Computed values

Q: What does HSE06 give for LaYPt4Ni6 (Immm) (remark: doubtful: the run may have ended in a false, metastable or unconverged electronic or spin state)?
A: The mean density of states in a window of roughly ±0.4 eV centred on E_F is 0.289 states/eV per atom, the spin polarization near the Fermi level is -12.79 % and the highest spin moment of any atom is 1.041 μ_B.

Q: What does HSE12s give for L12 TiPd₃?
A: The mean density of states in a window of roughly ±0.4 eV centred on E_F is 0.521 states/eV per atom.

Task: estimate the PBEsol result for Pb_Ag in rhombohedral AgInSe₂ (AISe) (R3̄m) (with 14.3% lead).
Answer: mean density of states in a window of roughly ±0.4 eV centred on E_F 0.193 states/eV per atom

Task: estimate the r²SCAN+rVV10 result for Ni substituting for Fe (8-fold site) in Fe5Ge3 (P63/mcm) (1 in 20).
Answer: mean density of states in a window of roughly ±0.4 eV centred on E_F 0.666 states/eV per atom, spin polarization near the Fermi level -49.78 %, total spin moment per cell 45.8 μ_B and highest spin moment of any atom 2.842 μ_B